Computed values

According to DFT-LDA, CaAt$_{2}$ in P-3m1 (+3% equibiaxial strain in (0001)) has a calculated minimum direct energy gap of 2.635 eV.
At the DFT-LDA level, C$_{6}$H$_{11}$NO$_{5}$ in P1 (under an applied pressure of 1 GPa) shows a calculated minimum direct energy gap of 4.608 eV.